Computed values

When Zr6Cr3Ir2Pt in Cmmm, no. 65 is calculated with GGA-PBEsol (remark: doubtful: it relaxed to a cell whose proportions differ from the given one's by over 8%), the energy of formation is -0.39 eV per atom.